DFT results

Formula & Space group & System & Theory & G0W0 ionization potential of the most stable surface [eV] & G0W0 electron affinity [eV] \\
\hline
TlBiOF2 & P4/nmm & (001) surface & band alignment in G0W0 (on r2SCAN's bands) & 6.42 & 2.19 \\